Calculated properties

Formula; System; Theory; Remark; Energetically favoured charge state with the Fermi level at the valence-band maximum of single-layer MoS₂ [e]; Charge state with the lowest formation energy for EF at the CBM of ML MoS₂ [e]
sulfur-vacancy–nitrogen complex near the interface of amorphous-SiO₂-capped monolayer MoS₂; 1.5 Å into the monolayer MoS2 from interface 1; r2SCAN+rVV10; "one site in one model; shallow levels aren't counted"; 0.00; -1